Simulation summary

AuNbP2 [R-3m] / PET-MAD-S 1.6 (machine-learned potential) (remark: doubtful: it relaxed to a cell whose proportions differ from the given one's by over 8%) / cell volume per atom: 17 Å3/atom
Co6ZrSiGe5 [P6mm], +1.5% biaxial strain parallel to (0001) / DFT-PBEsol / cell volume per atom: 13 Å3/atom
fcc NiH / DFT-r2SCAN / cell volume per atom: 6 Å3/atom
V3Pd10Tl9 [C2/m] / DFT-PBE / cell volume per atom: 19 Å3/atom
BaFe4Cu5Sn4 [I4/mcm] / DFT-PBE / cell volume per atom: 17 Å3/atom
Al3B3N4P2 [P3m1] / PBE+D3(BJ) (remark: doubtful: the cell may not be fully relaxed) / cell volume per atom: 16 Å3/atom
CaZn3O4 [Amm2] / SevenNet-l3i5 (machine-learned potential) / cell volume per atom: 14 Å3/atom
RuNiGe2 [Pmn21], -2% biaxial strain in the (010) plane / DFT-r2SCAN / cell volume per atom: 14 Å3/atom